Computed values

r²SCAN gives the (010) surface of BaMgF4 [Cmcm] (7.2 Å film) an electron affinity χ of 1.07 eV.
MS0 gives the (112̄0) surface plane of InGa₃P₃As [R3m, no. 160] (9.9 Å film) an electron affinity χ of 4.10 eV.